Calculated properties

formula; space group; system; theory; remark; result
monoclinic La5 Pt2; #15; -; SG4; -; computed energy band gap 0.00 eV
Sr6Te4SSe; C2/m; -; DFT (LDA); doubtful: it includes the strain energy of another functional's geometry; E_mix (ref. Sr6S5Se and Sr6Te5Se, both C2/m) 22.72 meV per atom
LiAlSnSe4; Imma; -; Hartree-Fock; -; median energy of optical transitions 11.49 eV
tetragonal Al1 C1 Cr1 Fe2; #123; point defect Os_Fe, substitution level 1/12; DFT-PBEsol; -; "N(E) within ~0.4 eV of EF 0.851 states/eV per atom; spin polarization near EF -10.77 %; total spin moment ms of the cell 15.88 μB; maximum site-projected spin moment 1.132 μB"
ZrCoNiSn; F-43m; (110) surface, 4.4 Å film; DFT-PBEsol; -; electron work function 3.94 eV
trigonal Cd4 Hg1 Se6 Zn1; #156; point defect In_Cd (site 3 of 4), substitution level 1/16; DFT-r2SCAN; -; "computed maximum gap around the Fermi energy 0.461 eV; computed occupied-unoccupied gap 0.000 eV"
tetragonal Co1 Pt4 Zn1; #123; -; PBEsol+SOC; -; net spin moment 0.42 Bohr magnetons per atom
DyCuAs2; P4/nmm; (100) surface, 3.9 Å film; SevenNet-l3i5 (machine-learned potential); -; γ_surf 0.88 J/m2